{"compound": "AlN", "space_group": "Fm3̄m, cubic", "method": "a symmetry test for piezoelectricity", "largest ratio of the squared effective piezoelectric coefficient e31,f to the absolute permittivity [GPa]": 0.0, "hydrostatic piezoelectric charge coefficient [pC/N]": 0.0, "maximum shear piezoelectric coefficient [pC/N]": 0.0, "max. thickness-shear k² [%]": 0.0}
{"compound": "Sr3Ga2Ge4", "space_group": "P31m", "method": "anisotropic Eliashberg theory in r2SCAN", "Tc within anisotropic Migdal-Eliashberg theory at the r2SCAN level [K]": 4.0}
{"compound": "SbOSe", "space_group": "C2/m", "method": "r2SCAN+rVV10", "E_form [eV atom⁻¹]": -0.74}
{"compound": "Pb₃(AsO₄)₂(100) surface", "space_group": "P2₁/c, monoclinic", "method": "DFT (r2SCAN)", "surface energy [J/m^2]": 0.24}